First-principles data

diamond cubic Si (Fd-3m), interstitial Mg diffusion, path: the lowest for long-range travel, charge +2 | r²SCAN (remark: this method missed its lab check) | migration volume (positive if pressure raises the barrier): 4.7 Å³ | slope of the migration barrier with tensile biaxial strain in the (001) plane: -36 meV/% | slope of the migration barrier with tensile strain under uniaxial stress along [110] (minimum over orientations): -42 meV/% | slope of the migration barrier with tensile strain under uniaxial stress along [110] (maximum over orientations): 8 meV/%
HfZrO4 (Pc), C migration by the interstitial mechanism, an ordered alloy, path: the lowest for long-range travel along one line, charge +4 | GGA-PBEsol (remark: a rival form or path lies close; not checked against measurements) | migration volume (positive if pressure raises the barrier): -2.7 Å³ | slope of the migration barrier with tensile biaxial strain in the (001) plane: 22 meV/% | slope of the migration barrier with tensile strain under uniaxial stress along [100]: 20 meV/%